Crystal	System	Method	Remark	ΔEB(Zn 2p3/2) relative to the substrate line [eV]
fluorinated hexagonal (wurtzite) ZnO(10-10) with a surface F density of 11.9 nm⁻²	surface Zn atom (bonded to O and 2 F, and to N of the adsorbate; 0.2 Å below the adsorbate-free surface's top heavy atom) beside intact adsorbed SiMe2(NMe2)2, surface coverage 0.75 nm⁻²	HSE06 ΔSCF on r²SCAN+rVV10 geometries	its lab check passed, but had no case like this; the surface is metastable, as it has a lower form; a bond of the surface opens	-0.07